amorphous Si3N4 with 4.3 NH2 and 4.3 NH per nm², ZrCl4 adsorbed, 1.16 nm² cell by transition-state theory on ωB97M-V//r2SCAN+rVV10 (remark: not checked against measurements; one patch of a glass that a learned potential made; the slab has a lower form) -> Arrhenius activation energy of molecular desorption at 250 °C 2.17 eV, lg(k_des/s⁻¹), molecular desorption, T = 150 °C -8.1, lg(k_des/s⁻¹), molecular desorption, T = 250 °C -3.1, lg(k_des/s⁻¹), molecular desorption, T = 350 °C 0.2, lg(k_des/s⁻¹), molecular desorption, T = 450 °C 2.6
zinc-blende GaAs (F-43m), P on Ga's site, charge +1, spin 1/2, about C3v symmetry, nucleus: Ga with 4 As at 2.45 to 2.46 Å, 6.16 Å from the atom with the most spin, mean of 6 alike by hybrid DFT (HSE06) (remark: the isotropic part lacks core polarization) -> ⁶⁹Ga isotropic hyperfine coupling 44.9 MHz, ⁶⁹Ga anisotropic hyperfine parameter b (A∥ = a + 2b) 1.36 MHz
SiMe3(NHSiMe3) adsorbed on bare θ-TaN(0001), ending in Ta, coverage 1.12 per nm², intact by rev-vdW-DF2 (remark: the same calculation in r2SCAN+rVV10 missed its lab check; the surface is metastable, as it has a lower form; at best metastable, as a reacted form is lower in r2SCAN+rVV10) -> adsorption energy, negative when adsorption is favourable -0.68 eV
the reaction MoNBr* → MoN* + Br* on Mo/N-terminated β-Mo2N(001) by harmonic transition-state theory on optB88-vdW//rev-vdW-DF2 (remark: the same calculation in rev-vdW-DF2 missed its lab check on barriers; the saddle has no imaginary mode on a rigid slab) -> decadic logarithm of the forward rate coefficient in s⁻¹ at 200 °C 5.8, decadic logarithm of the forward rate coefficient in s⁻¹ at 300 °C 7.0, decadic logarithm of the forward rate coefficient in s⁻¹ at 400 °C 7.8, 300 °C reverse rate constant per site at unit coverages, log10(k/s⁻¹) 10.3
the sublimation 1/2 Cu2(C5H10NSe2)4(s) → CuC10H20N2Se4(g) (C5H10NSe2 has SMILES CCN(CC)C(=[Se])[Se-]), molecular crystal, space group P21/c, 2 formula units per primitive cell by r2SCAN-D4//rev-vdW-DF2 (remark: the same calculation in rev-vdW-DF2 missed its lab check on differences between like compounds) -> static sublimation energy without vibrational contributions 161.6 kJ/mol, heat of sublimation at 298 K (approximated as static energy − 2RT) 156.7 kJ/mol
Nb3I8 (R-3m) by rev-vdW-DF2 (remark: not checked against measurements; open d shells are described poorly without a U) -> enthalpy of formation (from solid Nb and I₂ gas) -0.83 eV per atom
BN(C(CH3)(NCH3))(CH3)* → Me-amd* + B* on Ru(10-11), Me-amd: N,N'-dimethylacetamidinate by optB88-vdW//rev-vdW-DF2 (remark: the same calculation in rev-vdW-DF2 missed its lab check) -> intrinsic activation energy of the surface step, from the adsorbed reactant 1.11 eV
4H-SiC, C interstitial paired with a C interstitial, 4H polytype, charge +1, spin 1/2, about Cs symmetry, nucleus: Si with 5 C at 1.78 to 2.06 Å and 2 Si at 2.64 Å, 1.78 Å from the atom with the most spin by DD-PBE0 on HSE06 geometries (remark: the isotropic part lacks core polarization) -> ²⁹Si Fermi contact term -61.2 MHz, anisotropic HF interaction constant b for ²⁹Si (defined by A∥ = a + 2b) -14.3 MHz
amorphous oxide with a metal composition of In:Ga:Zn = 1:1:4, O atom (bonded to 1 In and 3 Zn; 3.17 Å from the defect) at an O vacancy holding one H (charge +1; as H on metal; the missing O was bonded to 1 In, 1 Ga and 1 Zn; nearest metals In at 1.8 Å, Zn at 2.5 Å, Ga at 2.6 Å, In at 3.2 Å and Zn at 3.4 Å) by LAK on r2SCAN geometries (remark: such values missed their lab check; a learned potential made the glass) -> oxygen-17 quadrupolar coupling C_Q 0.48 MHz
InGaZnO4 (P2/m, monoclinic), Mg replacing Zn paired with a Zn-on-Ga antisite, Ga and Zn ordered in rows, charge -1 by DFT (r2SCAN) (remark: such values missed their lab check, which had only other elements) -> initial-state Zn 2p BE shift vs. pristine bulk (one atom, 4.4 Å from defect center) -0.25 eV
amorphous In-Ga-Zn oxide (In:Ga:Zn = 2:3:1), In atom (neighbours O at 2.06, 2.09, 2.10, 2.32 and 2.41 Å; nearest metal Ga at 3.03 Å; 2.15 Å from the defect) at an O vacancy (charge +1; the missing O was bonded to 3 In; nearest metals In at 2.0 Å, In at 2.1 Å, In at 2.5 Å, Zn at 3.4 Å and Ga at 3.5 Å) by DFT (r2SCAN) (remark: not checked against measurements; a learned potential made the glass; this method's Ga and In couplings were 30 to 70% too small in two measured radicals; the isotropic part lacks core polarization; this form is never the stable one in HSE06) -> ¹¹⁵In hyperfine tensor average (Axx + Ayy + Azz)/3 924 MHz, principal value of A(¹¹⁵In) with the smallest magnitude 892 MHz, ¹¹⁵In hyperfine coupling tensor principal component (intermediate in magnitude) 898 MHz, principal value of A(¹¹⁵In) with the largest magnitude 983 MHz
polar orthorhombic (Pca21) HfO2 with uncompensated vacancies on 3.12% of the O sites, (111) film at +2% biaxial strain, Hf32O62 cell, single domain, axis 1 the long one and 3 along the polarization as counted from fluorite by DFT (LDA) (remark: not checked against measurements) -> elastic constant C44 89 GPa, elastic constant C55 85 GPa, elastic constant C66 127 GPa
wz-AlN:Sr,Sn with 8.33% Sr and 8.33% Sn as percentages of all cation sites, stress-free, one quasi-random Al40Sr4Sn4N48 cell, single domain by DFT (LDA) (remark: not checked against measurements) -> elastic constant C11 317 GPa, elastic constant C12 131 GPa, elastic constant C13 111 GPa, elastic constant C33 307 GPa, elastic constant C44 90 GPa
Si(100)-2×1:H, with a single H on every dimer atom, reaction Si-H* + MoOF4 → Si-(MoOF4·H)*, 1.18 nm² cell by optB88-vdW//r2SCAN+rVV10 (remark: r2SCAN+rVV10 missed its lab check on barriers; an electron probably moves on adsorption) -> activation barrier relative to the adsorbed state 1.09 eV
InP, Si replacing In paired with an In monovacancy, charge -2, Cs symmetry, local vibrational mode: the 2nd highest of 6 found about its light atoms by HSE06 at r2SCAN's lattice (remark: further local modes may be missing) -> vibrational wavenumber in the harmonic approximation using a cell with 64 sites and a single k point 404 cm^-1
CO adsorbed on the Si-terminated (112) surface of tetragonal MoSi2 precovered with Si at 15.7 nm⁻², 1.65 nm² cell by rev-vdW-DF2 (remark: the surface itself rearranges; the layer rearranges into a lower form than its reference; the search may have missed a lower arrangement of the layer; the layer is metastable) -> d(C_ads–Si_surf), shortest 1.86 angstrom, C–O bond length in the adsorbate 1.15 angstrom
Cl at a Σ = 13 (320)[001] symmetric tilt GB in face-centred cubic Cu, most stable site, one solute atom per 0.69 nm² by DFT (r2SCAN) -> shortest Cl-Cu distance from the solute 2.33 angstrom, Bader charge on the Cl solute atom -0.61 e, atomic volume of the Cl solute (Voronoi) 14.2 Å^3
polar orthorhombic (Pca21) Hf0.5Zr0.5O2 with La on 6.25% of the cation sites and compensating vacancies on 1.56% of the O sites, clamped to the polar phase's (001) plane at -2% biaxial strain, in its own lowest orientation, one quasi-random Hf15Zr15La2O63 cell by r2SCAN+rVV10 (remark: not checked against measurements) -> energy referenced to the polar Pca21 film -22.8 meV per formula unit
the aqueous cleavage of the Si-Si bond of Si(BH3⁻)(SiH3)(OH)-SiH3 (a cluster model of silicon with boron) by OH⁻, 3 further explicit waters, etchant at 1 mol/L, associative path by ωB97M-V/C-PCM//B3LYP-D4 (remark: this method missed its lab check; continuum solvation is poor at so high a charge) -> ΔG‡ at 25 °C (maximum rise in G from the reactants or any prior minimum) 70.1 kJ/mol, log10 k (Eyring, per bond, k in s⁻¹, 25 °C, 1 M etchant) 0.5
(001)-oriented polar orthorhombic Hf0.5Zr0.5O2 (space group Pca2_1) between short-circuited (110)-oriented platinum electrodes, 8 cation planes thick, ordered alloy, fcc Pt strained to fit the film, abrupt single-domain model, polarization counted from cubic fluorite, at the interface that the polarization points away from by r2SCAN+rVV10 (remark: not checked against measurements; the electrode is strained by up to 5.7%; an electrode reconstructed) -> out-of-plane separation Δz between the film's outermost cations and the electrode's terminating plane 2.86 angstrom, interface-plane rumpling on the electrode side 0.56 angstrom, electrode Bader charge (half nearest the interface) 1.21 e/nm², mean Bader charge q_Bader of the film's outermost O -1.10 e, largest outward offset of the film's O from its terminal cation layer 1.34 angstrom
Σ3 (22-1)/(001)[1-10] asymmetric tilt grain boundary in rock-salt ZrN by DFT (r2SCAN) (remark: a lower structure may exist) -> minimum N–N separation 2.79 angstrom, minimum N-Zr distance 2.15 angstrom, minimum Zr–Zr separation 3.05 angstrom
the gas-phase ligand exchange RhCl3 + Al(C2H5)3 → Rh(C2H5)Cl2 + Al(C2H5)2Cl by transition-state theory with Eckart tunneling on ωB97M-V//ωB97X-D3(BJ) (remark: not checked against measurements; in ωB97M-V at 300 °C it's limited by collisions, so only an upper bound; a ground state's spin is unsure; overstated, as the saddle lies below the reactants; the pair may be trapped as a complex) -> common logarithm of the high-pressure limiting rate coefficient in cm³ molecule⁻¹ s⁻¹ at 100 °C -9.6, common logarithm of the high-pressure limiting rate coefficient in cm³ molecule⁻¹ s⁻¹ at 200 °C -9.5, common logarithm of the high-pressure limiting rate coefficient in cm³ molecule⁻¹ s⁻¹ at 300 °C -9.5, common logarithm of the high-pressure limiting rate coefficient in cm³ molecule⁻¹ s⁻¹ at 400 °C -9.5
S on a Ni site at the Σ5 (210)[001] symmetric tilt grain boundary of CaF2-type NiSi2, one solute atom per 1.30 nm² by DFT (r2SCAN) (remark: not checked against measurements; the cut leaves faces that lie above the crystal's plain ones) -> free-surface minus interface segregation energy per solute atom (Rice-Wang, negative = embrittling), with the solute at its as-cleaved surface site -1.39 eV, areal change in separation energy caused by the solute, with no solute rearrangement to other sites on the fracture surface -0.17 J/m², solute segregation energy to the free surface of NiSi2, substitutional bulk reference, no migration to another surface site after cleavage (negative favours segregation) -4.21 eV
aqueous-phase [Ga(NH2OH)(OH)(H2O)4]2+, octahedral, singlet, ligand bound by 1 O on N, protonated at amine N; ligand, in any protonation state: hydroxylamine by B3LYP-D4/C-PCM with 12 explicit outer waters -> mean bond length from Ga to the ligand's O on N 1.998 Å, Ga–O(H) bond length (avg.) 1.905 angstrom, average Ga–O distance to the coordinated water molecules 2.037 angstrom, number of hydrogen bonds donated to outer-sphere water molecules 10, number of hydrogen bonds accepted from outer-sphere water molecules 2
zinc-blende SiGe (F-43m), interstitial B, an ordered alloy, in its lowest form at each charge by DD-r2SCAN (remark: not checked against measurements) -> lowest eigenvalue of the elastic dipole tensor in charge state +1, with the Fermi level at the VBM (positive for lattice expansion) -1.3 eV, intermediate principal component of the defect elastic dipole in charge state +1, Fermi energy at the valence-band maximum, positive for a defect that expands the host 0.8 eV, maximum principal elastic dipole, charge +1, EF − E_VBM = 0 (positive for expansion) 0.8 eV
ZnO, N replacing O, charge -1, no free-carrier scattering, 1e20 defects/cm³, averaged over directions by PBEsol (partly with r2SCAN force constants) + T-matrix and Boltzmann transport (remark: the same calculation in r2SCAN missed its lab check on dopants that give free carriers; the defect's scattering is probably a little low) -> κ_lat at 300 K with the defect modeled as a pure force-constant perturbation 43.9 W/m·K
Gd/Ta co-substituted Pca2₁ ZrO2 (Gd on 3.12% of cation sites, Ta on 3.12% of cation sites), stress-free, one quasi-random Zr30GdTaO64 cell, single domain, axis 1 the long one and 3 along the polarization as counted from fluorite by hybrid DFT (HSE06) (remark: not checked against measurements) -> elastic constant C44 88 GPa, elastic constant C55 80 GPa, elastic constant C66 119 GPa
the reaction Al(CH3CH(CH2)CH3)2(Me-amd)* → Al(CH3CH(CH2)CH3)(Me-amd)* + CH3CH(CH2)CH3* on Al-terminated θ-CuAl2(001), Me-amd: N,N'-dimethylacetamidinate by rev-vdW-DF2 -> breaking Al-C bond distance at the TS 2.23 angstrom, absolute value of the transition-state imaginary frequency, frozen slab 33 cm^-1, net Bader charge of the adsorbate at the transition state -1.78 e, ZPE correction to the forward barrier 0.00 eV
gaseous Cu(hfac)2, 10 Pa in 100 Pa of N2, hfac: hexafluoroacetylacetonate by unimolecular rate theory on ωB97M-V//PBE0-D3(BJ) (remark: this method missed its lab check on main-group rates) -> log k upper limit (base 10, k in s⁻¹) for total one-step unimolecular decomposition at 100 °C -20.9, log k upper limit (base 10, k in s⁻¹) for total one-step unimolecular decomposition at 200 °C -12.0, log k upper limit (base 10, k in s⁻¹) for total one-step unimolecular decomposition at 300 °C -6.1, log k upper limit (base 10, k in s⁻¹) for total one-step unimolecular decomposition at 400 °C -2.0, temperature where the upper bound to the summed rate of one-step unimolecular decomposition pathways equals 0.01 s⁻¹ 400 °C
amorphous oxide with a metal composition of In:Ga:Zn = 4:2:3, hydroxyl's O at interstitial H (charge -1; with two electrons trapped on metals) by HSE06 ΔSCF on r2SCAN geometries (remark: a learned potential made the glass; most sites may ionize in a larger cell; some sites include a lasting rearrangement of the glass; most sites are probably less stable than at charge +1) -> 1σ spread of the O 1s core-level binding-energy shift over 23 sites 0.40 eV
reaction chain-C6* → CCCCC* + C* on Si-terminated C54-TiSi2(111), chain-C6: a chain of bare carbon atoms by r2SCAN+rVV10//rev-vdW-DF2 (remark: not checked against measurements; the surface itself rearranges) -> reaction energy relative to isolated adsorbed species, without coadsorbate interactions -0.30 eV
Si(OSiH3)2(CH3)-OSiH3 + H2O reaction (aqueous, HF-assisted, Si-O cleavage, low-k OSG cluster model), 3 further explicit waters, etchant at 1 mol/L, an alternative to the lowest path found, associative path by LC-ωPBE-D3(BJ)/SMD//B3LYP-D4 (remark: this method missed its lab check) -> ΔG‡ at 25 °C (maximum rise in G from the reactants or any prior minimum) 103.6 kJ/mol